Computed values

With LDA on r²SCAN+rVV10 geometries, we obtain for an m-ZrO2 (-101) slab in vacuum (P21/c, 8 cation layers) (after adsorption of 3 H2O per 35 Å² on each of the two surfaces) (remark: not checked against measurements; sensitive to the arrangement of H) an abs(E_vac(top face) − E_vac(bottom face)) of 0.00 eV. Calculations on an m-HfO2 (100) slab in vacuum (P21/c, 6 cation layers) (after adsorption of 1 HF per 27 Å² on each of the two surfaces) with r²SCAN+rVV10 (remark: not checked against measurements; sensitive to the arrangement of H) yield an abs(E_vac(top face) − E_vac(bottom face)) of 0.00 eV and a change in ionization potential relative to the bare film (from the bulk VBM, averaged over both surfaces) of 0.37 eV. With LDA on r²SCAN+rVV10 geometries, we obtain for a free-standing (101) film of 5 cation layers cut from tetragonal (P42/nmc) Hf0.5Zr0.5O2 (indexed on a 3.6 × 3.6 × 5.2 Å cell, Hf and Zr in alternate planes, with 3 NH3 taken up on each face per 45 Å² cell) (remark: not checked against measurements; it may have no barrier to the lower form; some molecules are loosely bound and turn easily; sensitive to the arrangement of H; only metastable) an abs(E_vac(top face) − E_vac(bottom face)) of 0.41 eV. Calculations on a freestanding (001)-oriented rutile TiO2 (P42/mnm) film 10 cation layers thick (2×2 supercell, 4 × (NH substituted for O) per 84 Å² cell on each surface) with r²SCAN on r²SCAN+rVV10 geometries (remark: not checked against measurements; sensitive to the arrangement of H) yield an abs(E_vac(top face) − E_vac(bottom face)) of 0.02 eV.